Calculated properties

- reactant complex (RC) for the ligand-exchange reaction Ga(C2H5)3 + AlCl3 → Ga(C2H5)2Cl + Al(C2H5)Cl2 in the gas phase, calculated as a singlet: PW6B95-D3(BJ)//ωB97X-D3(BJ) (remark: not checked against measurements) enthalpy at 298 K relative to the separated reactants -46.2 kJ/mol
- post-reaction complex of the abstraction InF3 + SiH3 → InF2 + SiH3F in the gas phase, doublet state: r2SCAN-D4//ωB97X-D3(BJ) (remark: not checked against measurements) enthalpy at 298 K relative to the separated reactants -237.8 kJ/mol
- entrance-channel complex of the gas-phase W(CO)5 + HCl → WHCl(CO)5 oxidative addition, calculated as a singlet: PBE0-D3(BJ)//ωB97X-D3(BJ) (remark: not checked against measurements) enthalpy at 298 K relative to the separated reactants -62.3 kJ/mol
- post-reaction complex of the abstraction MoCl4 + SiH3 → MoCl3 + SiH3Cl in the gas phase, spin multiplicity 4: ωB97M-V//ωB97X-D3(BJ) (remark: not checked against measurements) enthalpy at 298 K relative to the separated reactants -159.7 kJ/mol